Simulation summary

Task: estimate the MACE-MPA-0 (machine-learned potential) result for CuAlCo₂ (#187).
Answer: formation energy from the elements -0.03 eV/atom

Task: estimate the vdW-DF-cx result for Al₂In₄P₃Sb₂As (#8).
Answer: formation energy from the elements -0.21 eV/atom

Q: What does r2SCAN meta-GGA give for beta-NaFeO2-type ZnGeN₂?
A: The formation energy from the elements is -0.33 eV/atom.

Task: estimate the DFT (PBEsol) result for WK₂OF₄ (#63).
Answer: formation energy from the elements -2.28 eV/atom